First-principles data

- BaPd2Zn2 intermetallic (Fddd), (111)-oriented surface: DFT-r2SCAN specific surface energy 0.70 J/m²
- Ti3Zn2N (P4132), (210) surface: r2SCAN+rVV10 specific surface energy 2.45 J/m²
- Y8Sc7InO24 (P-1), (021) surface: DFT-r2SCAN specific surface energy 1.32 J/m²
- MnNi4Ga3 intermetallic (R-3m), (11-20)-oriented surface: DFT-r2SCAN specific surface energy 1.45 J/m²
- (301) ordered SrZr0.75Ti0.25O3 surface (I4mm): r2SCAN+rVV10 specific surface energy 1.47 J/m²
- yttrium silicide (Y4Si3) (I-43d), (100)-oriented surface: DFT-r2SCAN specific surface energy 1.29 J/m²
- yttrium hafnium nitride (YHfN2) (R-3m), (10-14)-oriented surface: DFT-PBEsol specific surface energy 1.43 J/m²
- (110) tetragonal Nb3Si surface: r2SCAN+rVV10 specific surface energy 2.47 J/m²
- ZrNi2Si2 (I4/mmm), (105) surface, no spin: DFT-r2SCAN specific surface energy 2.09 J/m²
- (311) inverse Heusler Fe2CoGa surface: DFT-r2SCAN specific surface energy 2.02 J/m²
- (001) AgP3Se6 surface (C2): r2SCAN+D4 specific surface energy 0.13 J/m²
- (11-20) SrCa6O(PO4)4 surface (R-3m): DFT-r2SCAN specific surface energy 0.81 J/m²
- LaPd3Pt2 (Cmmm), (221) surface: DFT (LDA) specific surface energy 1.81 J/m²
- (10-10) hcp titanium surface: r2SCAN+rVV10 specific surface energy 2.45 J/m²; vs experimental value: Ti (P63/mmc): mean surface energy = 1.7 J/m²
- palladium boride (Pd5B2) (C2/c), (310)-oriented surface: RPBE specific surface energy 1.20 J/m²
- (118) ordered W0.4Mo0.6 surface (I4/mmm): DFT-r2SCAN specific surface energy 3.46 J/m²